O-covered Ir(111) (0.25 ML, fcc sites, 2×2), surface Ir atom (bonded to 9 Ir, and to Cl of the adsorbate; 1.2 Å below the adsorbate-free surface's top heavy atom; one of 2 alike) beside intact adsorbed MoO2Cl2, surface coverage 0.98 nm⁻² / r²SCAN ΔSCF on r²SCAN+rVV10 geometries (remark: its lab check passed, but had no case like this; a bond of the surface opens) / Ir 4f7/2 core-electron binding energy (CEBE) from E_F on a scale anchored to one measured line 60.45 eV / Ir 4f7/2 core-level shift with respect to the substrate line -0.35 eV / Ir 4f7/2 core-level shift excluding final-state screening, relative to the same line of the substrate -0.39 eV / screening component of the substrate-referenced iridium 4f7/2 binding-energy shift 0.04 eV